Relaxed structures from a DFT study of gaseous MnCp(CO)2(CNMe); name: dicarbonyl(cyclopentadienyl)(methyl isocyanide)manganese

They can include metastable forms and fragments. An ion may have rearranged or come apart. Learned potentials proposed many of the starting structures.

The neutral form of MnCp(CO)2(CNMe) (9 C, 8 H, 1 Mn, 1 N and 2 O atoms, singlet), relaxed in ωB97X-D3(BJ):
21
pbc="F F F"
Mn 0.715 0.297 -0.044
C -0.062 -0.638 1.724
C 0.964 -1.452 1.165
C 2.169 -0.681 1.171
C 1.881 0.595 1.718
C 0.49 0.624 2.062
H -1.105 -0.928 1.851
H 0.857 -2.479 0.819
H 3.141 -1.014 0.807
H 2.593 1.408 1.854
H -0.044 1.46 2.511
C 0.744 2.032 -0.479
O 0.775 3.158 -0.715
C 1.598 -0.19 -1.522
O 2.195 -0.528 -2.447
C -0.934 0.039 -0.861
N -1.982 -0.142 -1.343
C -3.247 -0.349 -1.948
H -3.124 -0.87 -2.91
H -3.742 0.617 -2.125
H -3.881 -0.96 -1.29

The cation of MnCp(CO)2(CNMe) (9 C, 8 H, 1 Mn, 1 N and 2 O atoms, charge +1, doublet), relaxed in ωB97X-D3(BJ):
21
pbc="F F F"
Mn -0.022 0.583 0.432
C -1.003 1.005 -1.448
C 0.407 1.128 -1.612
C 0.867 2.138 -0.729
C -0.256 2.638 0.001
C -1.414 1.941 -0.464
H -1.652 0.306 -1.975
H 1.026 0.539 -2.289
H 1.899 2.475 -0.627
H -0.241 3.441 0.737
H -2.437 2.097 -0.12
C -1.167 0.425 1.912
O -1.869 0.346 2.796
C 1.393 0.709 1.659
O 2.253 0.803 2.388
C 0.174 -1.368 0.185
N 0.28 -2.503 0.017
C 0.415 -3.913 -0.178
H 1.395 -4.115 -0.63
H -0.384 -4.257 -0.849
H 0.337 -4.418 0.794

The anion of MnCp(CO)2(CNMe) (9 C, 8 H, 1 Mn, 1 N and 2 O atoms, charge -1, doublet), relaxed in ωB97X-D3(BJ):
21
pbc="F F F"
Mn 0.329 0.107 0.125
C 0.368 -0.92 2.11
C 1.435 -1.382 1.301
C 2.268 -0.254 0.991
C 1.693 0.891 1.596
C 0.501 0.48 2.283
H -0.481 -1.519 2.438
H 1.596 -2.41 0.974
H 3.178 -0.274 0.39
H 2.083 1.908 1.543
H -0.179 1.127 2.836
C -0.22 1.685 -0.416
O -0.55 2.756 -0.742
C 0.799 -0.383 -1.494
O 1.157 -0.717 -2.554
C -1.469 -0.62 -0.191
N -2.424 -0.694 -0.973
C -2.497 -0.066 -2.287
H -2.58 -0.841 -3.07
H -1.61 0.557 -2.506
H -3.397 0.569 -2.352

The neutral form of Mn(CO)2(CNMe) (4 C, 3 H, 1 Mn, 1 N and 2 O atoms, quartet), relaxed in ωB97X-D3(BJ):
11
pbc="F F F"
Mn -1.426 0.321 0.494
C -2.332 1.526 1.626
O -2.994 2.199 2.284
C -3.17 -0.355 0.227
O -4.272 -0.672 0.149
C 0.422 -0.079 -0.134
N 1.499 -0.314 -0.5
C 2.817 -0.601 -0.951
H 3.385 0.326 -1.023
H 2.769 -1.079 -1.93
H 3.302 -1.272 -0.241

The cation of Mn(CO)2(CNMe) (4 C, 3 H, 1 Mn, 1 N and 2 O atoms, charge +1, quintet), relaxed in ωB97X-D3(BJ):
11
pbc="F F F"
Mn -1.674 0.081 0.308
C -1.957 1.466 1.812
O -2.103 2.227 2.627
C -3.626 -0.397 -0.043
O -4.703 -0.658 -0.234
C 0.345 -0.181 -0.214
N 1.445 -0.333 -0.508
C 2.819 -0.518 -0.871
H 3.116 0.3 -1.526
H 2.917 -1.472 -1.388
H 3.421 -0.513 0.037

The anion of Mn(CO)2(CNMe) (4 C, 3 H, 1 Mn, 1 N and 2 O atoms, charge -1, triplet), relaxed in ωB97X-D3(BJ):
11
pbc="F F F"
Mn 0.39 -0.608 1.11
C 0.66 -1.847 2.501
O 0.933 -2.487 3.437
C 1.541 0.334 2.253
O 2.253 0.778 3.064
C -0.537 -0.435 -0.536
N -1.137 -0.319 -1.609
C -1.037 0.913 -2.394
H -0.635 0.679 -3.385
H -2.038 1.335 -2.534
H -0.393 1.657 -1.907
